Simulation summary

Crystal, Symmetry, Case, Method, Remark, Result
TaIrGe, F-43m, H interstitial defect (H_i), DFT (r2SCAN), in a cell of 12 atoms, relaxation volume Ω_rel of an interstitial hydrogen atom 2.9 Å^3
double perovskite Sr2ScTaO6, P21/c, H interstitial defect (H_i), DFT (r2SCAN), -, relaxation volume Ω_rel of an interstitial hydrogen atom 3.7 Å^3; ΔM_tot of the cell on adding one H atom 0.00 μ_B
LiAlMo2N4, Pnnm, H interstitial defect (H_i), DFT (r2SCAN), -, relaxation volume Ω_rel of an interstitial hydrogen atom 2.7 Å^3; ΔM_tot of the cell on adding one H atom 0.00 μ_B
Lu27In7ZrN35, R3, H interstitial defect (H_i), DFT (r2SCAN), -, relaxation volume Ω_rel of an interstitial hydrogen atom 3.7 Å^3
AgGaTe2, I-42d, interstitial H, r²SCAN+rVV10, in a cell of 8 atoms, relaxation volume Ω_rel of an interstitial hydrogen atom -3.0 Å^3
ZnAl2SnN4, I-4, H interstitial defect (H_i), DFT (r2SCAN), -, relaxation volume Ω_rel of an interstitial hydrogen atom 9.7 Å^3; ΔM_tot of the cell on adding one H atom 0.00 μ_B
MgAl2SnAs4, I-4, interstitial H, DFT (r2SCAN), -, relaxation volume Ω_rel of an interstitial hydrogen atom 15.0 Å^3; ΔM_tot of the cell on adding one H atom 0.00 μ_B
Li2ScInO4, I-4m2, interstitial H, DFT (r2SCAN), -, relaxation volume Ω_rel of an interstitial hydrogen atom 11.6 Å^3; ΔM_tot of the cell on adding one H atom 0.00 μ_B
Cd2ZnBeTe4, Pc, H interstitial defect (H_i), DFT (PBEsol), -, relaxation volume Ω_rel of an interstitial hydrogen atom -0.1 Å^3; ΔM_tot of the cell on adding one H atom 0.00 μ_B
InGaN2, Pmc21, interstitial H, DFT (r2SCAN), -, relaxation volume Ω_rel of an interstitial hydrogen atom 12.3 Å^3; ΔM_tot of the cell on adding one H atom 0.00 μ_B
InAl3O6, R3, interstitial H, DFT (r2SCAN), -, relaxation volume Ω_rel of an interstitial hydrogen atom 7.3 Å^3; ΔM_tot of the cell on adding one H atom 0.00 μ_B
LaGd5Al6O18, P21/m, interstitial H, DFT (r2SCAN), -, relaxation volume Ω_rel of an interstitial hydrogen atom 5.4 Å^3; ΔM_tot of the cell on adding one H atom 0.08 μ_B